DFT results

We ran rev-vdW-DF2 on O adsorbed on Ir(111) (adsorbate density 10.3 O nm⁻² (6/cell), lowest-energy position of the weakest-bound atom, remaining adsorbates on the surface) and found that its height of O above the clean surface's top atoms is 1.35 Å, its distance from O to the nearest Ir is 2.06 Å, its distance from O to the nearest other O of the layer is 2.73 Å and its Bader charge of O is -0.68 e.
When a surface Al atom (bonded to 6 Ru and 2 Al, and to N and Si of the adsorbate; 0.2 Å above the adsorbate-free surface's top heavy atom) beside reacted SiH2(NMe2)2 (split into C4H12N2Si (on Al and Ru) and 2 × H (on Ru)) on pristine RuAl (110) facet (areal coverage of 1.00 per square nanometer) is calculated with r²SCAN+rVV10 (remark: other products may be lower), the shortest bond length Al-Ru is 2.57 Å, the longest bond length Al-Ru is 2.67 Å, the bond length Al-Al is 2.99 Å, the bond length Al-N (to the adsorbate) is 2.18 Å and the bond length Al-Si (to the adsorbate) is 2.62 Å.
When the reaction O-HfI3* + H2S → O-HfI2(SH)* + HI (co-reactant's ligand exchange; following O-H* + HfI4 → O-HfI3* + HI; the grafted Hf is bonded to one O and one OH of the surface) on α-cristobalite SiO2(101) with 4.9 single silanols per nm² (1.63 nm² cell) is calculated with r²SCAN+rVV10, the length of the new Hf-S bond in the product is 2.46 Å.
When a-Ga2O3:O_i (at a site where it relaxes in charge state 0 to a peroxide ion, with O–Ga bonds of 1.86 and 2.16 Å on one O and 1.90 and 2.16 Å on the other) is calculated with DD-PBE0 (remark: a learned potential made the glass; not checked against measurements, and a related check on crystals missed; one site in one model), the transition level below conduction band (0/-2) is 1.80 eV and the transition level above valence band (0/-2) is 3.17 eV.